First-principles data

r²SCAN run on (11-20) trigonal ZrNbCAs surface (P-3m1), 6.7 Å thin film finished: DOS within ~0.2 eV of EF = 0.394 states/eV per atom
BEEF-vdW run on monoclinic La2WMoC3 (Cm) finished: DOS within ~0.2 eV of EF = 0.419 states/eV per atom
GGA-PBEsol run on (110) tetragonal Ba3Mg4La surface (P4/mmm), 14.6 Å thin film finished: DOS within ~0.2 eV of EF = 1.145 states/eV per atom
HSE06 run on (100) tetragonal Sc2Pd2Sn surface (P4/mbm), 11.2 Å thin film finished: DOS within ~0.2 eV of EF = 0.393 states/eV per atom
vdW-DF2 run on orthorhombic IrAl3 (Cmcm) finished: DOS within ~0.2 eV of EF = 0.218 states/eV per atom
HSEsol run on Ti5C4O (Immm), (001) surface, 15.2 Å film finished: DOS within ~0.2 eV of EF = 0.201 states/eV per atom
GGA-PBEsol run on (100) tetragonal K3NiO2 surface (P4_2/mnm), 9.0 Å thin film finished: DOS within ~0.2 eV of EF = 0.966 states/eV per atom, spin polarization near the Fermi level = -91.99 %, largest local magnetic moment (spin contribution) = 0.830 μB
HISS run on tetragonal Ag2Cu3 (P4/mmm) finished: DOS within ~0.2 eV of EF = 0.224 states/eV per atom
TASK run on (110) tetragonal Ta5W3 surface (P4/mmm), 11.4 Å thin film finished: DOS within ~0.2 eV of EF = 0.764 states/eV per atom
GAM run on (001) monoclinic Y2Zr2N3 surface (C2/m), 16.6 Å thin film finished: DOS within ~0.2 eV of EF = 0.531 states/eV per atom
PBEsol+SOC run on (100) tetragonal Co4Pt4Ni surface (I4/mmm), 7.9 Å thin film finished: DOS within ~0.2 eV of EF = 1.216 states/eV per atom, largest local magnetic moment (spin contribution) = 1.973 μB, maximum absolute m_orb over all atomic sites = 0.119 μB
GGA-PBEsol run on β′-TiCu4 finished: DOS within ~0.2 eV of EF = 0.511 states/eV per atom, Voigt–Reuss–Hill shear modulus = 57.48 GPa, Hill-averaged Young's modulus = 154.4 GPa, C11 = 215.5 GPa, C12 = 120.4 GPa, C13 = 151.6 GPa